{"formula": "Fe3Mn13", "sg": "Amm2, orthorhombic", "case": "Zn_{Fe} center (next to 2 Fe and 10 Mn), 1-in-6 replacement", "xc": "PET-OMat-S (machine-learned potential)", "substitution energy E_sub [eV]": 0.6}
{"formula": "SnAg3(1 0 0)", "sg": "Imm2, orthorhombic", "case": "6.3 Å thick", "xc": "r²SCAN", "electronic density of states near the Fermi level (within about 0.2 eV) [states/eV per atom]": 0.272}
{"formula": "Sn3Pt4MgCa2", "sg": "P-4m2, tetragonal", "case": "neutral Sn_{Pt} center (site 2 of 3), 30 atoms per supercell", "xc": "HSE06", "electronic density of states near the Fermi level (within about 0.4 eV) [states/eV per atom]": 0.389}
{"formula": "Sn3Ge3Se5Te", "sg": "P3m1", "case": "Pb substituting for Sn (site 2 of 3), 1 in 9", "xc": "SevenNet-0 (machine-learned potential)", "substitution energy E_sub [eV]": -0.1}
{"formula": "Ga3In3PAs5", "sg": "P1, triclinic", "xc": "SCAN", "remark": "doubtful: it includes the strain energy of another functional's geometry", "ΔE_mix vs. Cm Ga6PAs5 and Cm In6PAs5 [meV per atom]": 19.95}
{"formula": "MoZr2B6", "sg": "P6/mmm, hexagonal", "case": "Sc_{Zr} center, 1-in-12 replacement", "xc": "r²SCAN", "electronic density of states near the Fermi level (within about 0.4 eV) [states/eV per atom]": 0.351}
{"formula": "Hf3B2Bi", "sg": "P6_3/mmc, hexagonal", "case": "neutral V_{B} center, 36-atom simulation cell, with respect to the elemental phases", "xc": "GGA-PBEsol", "defect formation enthalpy ΔHf [eV]": 1.5}
{"formula": "Ga2SbBi", "sg": "I-42d, tetragonal", "xc": "GGA-PBEsol", "electronic density of states near the Fermi level (within about 0.4 eV) [states/eV per atom]": 0.065}
{"formula": "TlPbCsBr6(11-20)", "sg": "P312, trigonal", "case": "11.3 Å thick", "xc": "GGA-PBEsol", "EA [eV]": 4.9}
{"formula": "Al2Pt2MgCa(10-10)", "sg": "P-3m1, trigonal", "case": "11.4 Å thick", "xc": "GGA-PBEsol", "remark": "doubtful", "electronic density of states near the Fermi level (within about 0.2 eV) [states/eV per atom]": 0.490}
{"formula": "RuOsTa2", "sg": "C2, monoclinic", "xc": "PET-MAD-S 1.6 (machine-learned potential)", "ΔE_mix vs. Imma TaRu and Imma TaOs [meV per atom]": -6.544}
{"formula": "Mo3ZrS5Te3", "sg": "P3m1, trigonal", "case": "P_{S} center (site 4 of 5), 1-in-20 replacement", "xc": "r2SCAN+D3(BJ)", "remark": "doubtful", "electronic density of states near the Fermi level (within about 0.4 eV) [states/eV per atom]": 0.266, "net spin magnetisation per cell [μ_B]": 0.000, "largest local magnetic moment (spin contribution) [μ_B]": 0.000, "spin polarization ratio near the Fermi energy [%]": 18.84}